DFT results

Calculations on La3IrO7 (Cmcm) with AM05 yield a net magnetic moment of 0.18 μB per atom.

Calculations on a neutral Sb vacancy in SrAuSbSe3 (P21/m) (24-atom cell) with hybrid DFT (HSE06) yield a density of states within about 0.4 eV of the Fermi level of 0.233 states/eV per atom.

Calculations on Cd2Zn2Pt4La3 (Imm2, no. 44) with DFT (r2SCAN) yield a density of 10.72 g/cm³, a mean distance to the nearest neighbour of 2.767 Å, a lattice constant a of 4.139 Å, a lattice constant b of 14.70 Å, a lattice constant c of 7.904 Å and a mean distance from Zn to its 10 nearest neighbours of 3.011 Å.

With MACE-MPA-0 (machine-learned potential), we obtain for Se substituting for Te in CuBa2TeO6 (I4/mmm, no. 139) (1 in 4) a substitution energy of 2.41 eV.